hydroxylated α-Al2O3(0001), with 15.3 bridging OH per nm², reaction O-H* + Ta(NtBu)(NEt2)3 → O-Ta(NtBu)(NEt2)2* + HNEt2 (first ligand exchange), 1.37 nm² cell | rev-vdW-DF2//r2SCAN+rVV10 (remark: r2SCAN+rVV10 missed its lab check on barriers; includes a rearrangement after desorption) | effective energy barrier including the desorption step (largest climb from any state to any later state) 1.10 eV
orthorhombic S<sub>3</sub>Sb<sub>2</sub>, point defect K<sub>Sb</sub>, 4c Wyckoff site, 6 S neighbors, mean distance 2.84 Å | r2SCAN+rVV10 | net atomic charge of K from Bader analysis, defect charge state 0 0.79 e | net atomic charge of K from Bader analysis, defect charge state -2 0.80 e
polar o-phase (Pca21) Hf<sub>0.5</sub>Zr<sub>0.5</sub>O<sub>2</sub> (001) film with 6 layers of metal ions and vacuum on both sides, polar axis c, Hf and Zr in alternate planes, with 1 × (O²⁻ added on the positive face and O²⁻ taken off on the negative face) per 26 Å² cell, faces named by its polarization as cut | r2SCAN on r2SCAN+rVV10 geometries (remark: not checked against measurements; the film left that phase as it relaxed, and what it became depends on the search; rough, as the bare film leaves this phase) | reaction energy per pair of charges placed on the surfaces, relative to the clean slab (negative if favourable) 0.000 eV
amorphous GaZnO_x (Ga/Zn = 1/2), O atom (bonded to 1 Ga and 2 Zn at 1.82 to 1.92 Å), pristine, quenched model 7 | r²SCAN (remark: such values missed their lab check; a learned potential made the glass) | ¹⁷O C_Q 5.69 MHz | quadrupolar asymmetry parameter η<sub>Q</sub> 0.24
densified amorphous SiO2, reaction Si-O + H2 → Si-H + H-O of one molecule with one Si-O bond, at one 1.61 Å bond picked as typical, with the attacked Si bonded to 4 O, and the leaving O to 2 Si at an angle of 142° to the bond | rev-vdW-DF2 on r2SCAN+rVV10 geometries (remark: barely checked against measurements; the glass is a bond-switching model; probably about 0.2 eV too low, to judge by coupled cluster on molecules) | E<sub>TS</sub> (vs. free gas + empty glass) 2.72 eV | activation energy E<sub>a</sub> from the lowest-energy pre-reaction state at the bond 2.63 eV
B<sub>2</sub>Nb (P6/mmm), Bi diffusion via vacancies, occupying the Nb lattice site, associated with a missing Nb atom | PBEsol on r2SCAN geometries (remark: the same calculation in r2SCAN missed its lab check) | Q at fixed vacancy concentration 5.69 eV
O2 adsorbed on bare Cu(110), coverage 0.93 per nm², reacted: split into 2 × O (on Cu), 1 O-O bond opened | rev-vdW-DF2 (remark: the same calculation in r2SCAN+rVV10 missed its lab check; other products may be lower) | reactive adsorption energy from the gas (negative if exothermic) -3.61 eV
4H-CSi, O<sub>i</sub>-P<sub>Si</sub>, 4H polytype, charge -1, Cs symmetry, local vibrational mode: the highest of 5, mostly of atoms other than the defect's O and P, in a phonon gap | r²SCAN | kinetic energy distribution (KED) fraction for one carbon atom 1.91 Å from the defect's phosphorus 0.60
perovskite BaZrO3 with 1 Ga for Zr and 1 interstitial H in 8 formula units, lowest arrangement found, stress-free, space group P1, pseudocubic axes a ≤ b ≤ c | LDA (remark: not checked against measurements) | a-axis lattice constant 4.111 Å | unit-cell dimension b 4.138 Å | lattice parameter c 4.143 Å | V<sub>f</sub>.u. 70.47 Å3 | mean octahedron–anion–octahedron bond angle 171.1 ° | maximum deviation of the cell angles from 90° 0.6 °
bare anatase TiO2(101), reaction Ti(tfac)* + Htfac(g) → Ti(tfac)2* + H* (on O) (tfac = trifluoroacetylacetonate) at a top Ti atom (originally bonded to 5 O), 1.55 nm² cell | HSE06-D3(BJ)//r2SCAN+rVV10 (remark: not checked against measurements; a state may be metastable; the last uptake includes an O atom's return to its site) | ligand uptake energy (negative = exothermic) -1.01 eV
bare HfO<sub>2</sub>(-111) slab of the monoclinic polymorph, reaction WF6 → WF5* + F* (dissociative adsorption), slab model with a 1.31 nm² lateral cell | transition-state theory on r2SCAN+rVV10 (remark: this method missed its lab check on barriers) | log10 k<sub>ads</sub>→TS (k in s⁻¹) at 100 °C 9.2 | log10 k<sub>ads</sub>→TS (k in s⁻¹) at 200 °C 10.0 | log10 k<sub>ads</sub>→TS (k in s⁻¹) at 300 °C 10.5 | log10 k<sub>ads</sub>→TS (k in s⁻¹) at 400 °C 10.8
an antiparallel bilayer of H-WTe2 on HfS2 in AbC AcA stacking, sites lettered from the bottom, anions in capitals, strained to a common lattice | r2SCAN+rVV10 (remark: not checked against measurements; rough, as the gap is nearly or fully closed) | VBM energy at K with the top-side vacuum level set to zero -4.934 eV | contribution of layer 1 from the bottom to the valence band maximum 0.00 % | contribution of layer 2 from the bottom to the valence band maximum 100 % | E<sub>CBM</sub>(M) − E<sub>vac</sub> (top side) -4.921 eV | layer-projected weight of the conduction band minimum (CBM) on layer 1 from the bottom 99 % | layer-projected weight of the conduction band minimum (CBM) on layer 2 from the bottom 1 %